Crystal  System  Theory  Remark  Energy above the polar Pca2_1 film [meV per formula unit]
polar Pca2₁ orthorhombic HfO2  lattice-matched to the polar phase's (001) plane under +3% biaxial strain, in its own preferred orientation by energy  DFT (PBEsol)  not checked against measurements  -20.8
polar orthorhombic (Pca21) HfO2 with Ba on 3.12% of the cation sites and compensating vacancies on 1.56% of the O sites  clamped to the polar phase's (111) plane at -1% biaxial strain, in its own lowest orientation, one quasi-random Hf31BaO63 cell  r²SCAN+rVV10  not checked against measurements  0.0
O-deficient t-HfO2 (P42/nmc) with 1.56% of O sites vacant and uncompensated  sharing the in-plane lattice of the polar phase's (001) film at -2% biaxial strain, in the orientation where its own energy is lowest, Hf32O63 computational cell  DFT (r2SCAN)  the same calculation in r2SCAN+rVV10 missed its lab check  72.0
antipolar orthorhombic (Pbca) Hf0.5Zr0.5O2 with Ti on 6.25% of the cation sites  clamped to the polar phase's (001) plane at -2% biaxial strain, in its own lowest orientation, one quasi-random Hf15Zr15Ti2O64 cell  DFT (r2SCAN)  not checked against measurements  -31.2
gallium-doped Hf0.5Zr0.5O2, monoclinic P21/c polymorph, 6.25% cation-site substitution, 1.56% of O sites vacant as compensation  lattice-matched to the polar phase's (111) plane under +2% biaxial strain, own minimum-energy orientation, cation disorder from a single Hf15Zr15Ga2O63 SQS  DFT (LDA)  not checked against measurements  -0.6
polar Pca2₁ phase of HfO2 with 6.25 cat.% Al and compensating vacancies on 1.56% of O sites  lattice-matched to the polar phase's (001) plane under +1% biaxial strain, own minimum-energy orientation, cation disorder from a single Hf30Al2O63 SQS  HSE06 on r²SCAN+rVV10 geometries  not checked against measurements  -2.5
magnesium-doped HfO2, monoclinic P21/c polymorph, 3.12% cation-site substitution, 1.56% of O sites vacant as compensation  lattice-matched to the polar phase's (111) plane under -1% biaxial strain, own minimum-energy orientation, cation disorder from a single Hf31MgO63 SQS  DFT (PBEsol)  not checked against measurements; the monoclinic phase is strongly distorted  20.1
Ti-doped polar orthorhombic ZrO2 (Pca2₁) with Ti on 6.25% of cation sites  lattice-matched to the polar phase's (111) plane under -1% biaxial strain, own minimum-energy orientation, cation disorder from a single Zr30Ti2O64 SQS  DFT (r2SCAN)  not checked against measurements  0.0
La-doped tetragonal (P42/nmc) Hf0.5Zr0.5O2 with La on 6.25% of cation sites and compensating vacancies on 1.56% of O sites  lattice-matched to the polar phase's (111) plane under -3% biaxial strain, own minimum-energy orientation, cation disorder from a single Hf15Zr15La2O63 SQS  DFT (r2SCAN)  the same calculation in r2SCAN+rVV10 missed its lab check; the tetragonal cell is distorted, and is tetragonal only on average  -56.2
polar orthorhombic (Pca21) HfO2 with Si on 6.25% of the cation sites  clamped to the polar phase's (001) plane at +1% biaxial strain, in its own lowest orientation, one quasi-random Hf30Si2O64 cell  HSE06 on r²SCAN+rVV10 geometries  not checked against measurements; the polar phase is strongly distorted  -1.3
polar orthorhombic (Pca21) ZrO2 with Sr on 3.12% of the cation sites and compensating vacancies on 1.56% of the O sites  clamped to the polar phase's (001) plane at -3% biaxial strain, in its own lowest orientation, one quasi-random Zr31SrO63 cell  DFT (r2SCAN)  not checked against measurements  -58.3
Ge-doped polar orthorhombic ZrO2 (Pca2₁) with Ge on 6.25% of cation sites  lattice-matched to the polar phase's (111) plane under -2% biaxial strain, own minimum-energy orientation, cation disorder from a single Zr30Ge2O64 SQS  DFT (PBEsol)  not checked against measurements  -0.6
polar Pca2₁ phase of ZrO2 with 3.12 cat.% Mg and compensating vacancies on 1.56% of O sites  lattice-matched to the polar phase's (001) plane under +1% biaxial strain, own minimum-energy orientation, cation disorder from a single Zr31MgO63 SQS  HSE06 on r²SCAN+rVV10 geometries  not checked against measurements  -5.7
polar Pca2₁ phase of ZrO2 with 3.12 cat.% Ba and compensating vacancies on 1.56% of O sites  lattice-matched to the polar phase's (111) plane under -2% biaxial strain, own minimum-energy orientation, cation disorder from a single Zr31BaO63 SQS  HSE06 on r²SCAN+rVV10 geometries  not checked against measurements  0.0
Sc:ZrO2 in the antipolar Pbca phase, 6.25 cation% Sc, with compensating V_O on 1.56% of O sites  lattice-matched to the polar phase's (001) plane under +2% biaxial strain, own minimum-energy orientation, cation disorder from a single Zr30Sc2O63 SQS  DFT (LDA)  not checked against measurements  -21.0
tetragonal P42/nmc ZrO2 with Ce substituting 6.25% of the cations  lattice-matched to the polar phase's (001) plane under 0% biaxial strain, own minimum-energy orientation, cation disorder from a single Zr30Ce2O64 SQS  r²SCAN+rVV10  this method missed its lab check  22.3
polar orthorhombic (Pca21) Hf0.5Zr0.5O2 with Si on 6.25% of the cation sites  clamped to the polar phase's (111) plane at -2% biaxial strain, in its own lowest orientation, one quasi-random Hf15Zr15Si2O64 cell  DFT (LDA)  not checked against measurements  0.0
yttrium-doped ZrO2, monoclinic P21/c polymorph, 6.25% cation-site substitution, 1.56% of O sites vacant as compensation  lattice-matched to the polar phase's (111) plane under +1% biaxial strain, own minimum-energy orientation, cation disorder from a single Zr30Y2O63 SQS  DFT (LDA)  not checked against measurements  34.4
polar orthorhombic (Pca21) Hf0.5Zr0.5O2 with uncompensated vacancies on 1.56% of the O sites  clamped to the polar phase's (001) plane at -2% biaxial strain, in its own lowest orientation, one quasi-random Hf16Zr16O63 cell  DFT (PBEsol)  not checked against measurements  -21.3
antipolar orthorhombic (Pbca) Hf0.5Zr0.5O2 with Sc on 6.25% of the cation sites and compensating vacancies on 1.56% of the O sites  clamped to the polar phase's (001) plane at -3% biaxial strain, in its own lowest orientation, one quasi-random Hf15Zr15Sc2O63 cell  r²SCAN+rVV10  not checked against measurements  -88.2
ZrO2 in the centrosymmetric, antipolar orthorhombic Pbca structure  lattice-matched to the polar phase's (001) plane under +2% biaxial strain, in its own preferred orientation by energy  HSE06 on r²SCAN+rVV10 geometries  not checked against measurements  -8.9
polar orthorhombic (Pca21) Hf0.5Zr0.5O2 with Gd on 6.25% of the cation sites and compensating vacancies on 1.56% of the O sites  clamped to the polar phase's (001) plane at -1% biaxial strain, in its own lowest orientation, one quasi-random Hf15Zr15Gd2O63 cell  DFT (r2SCAN)  not checked against measurements  0.0
Ca:ZrO2 in the antipolar Pbca phase, 3.12 cation% Ca, with compensating V_O on 1.56% of O sites  lattice-matched to the polar phase's (111) plane under -3% biaxial strain, own minimum-energy orientation, cation disorder from a single Zr31CaO63 SQS  DFT (PBEsol)  not checked against measurements  -19.0
antipolar orthorhombic (Pbca) Hf0.5Zr0.5O2 with Mg on 3.12% of the cation sites and compensating vacancies on 1.56% of the O sites  clamped to the polar phase's (111) plane at +1% biaxial strain, in its own lowest orientation, one quasi-random Zr16Hf15MgO63 cell  DFT (PBEsol)  not checked against measurements  -5.3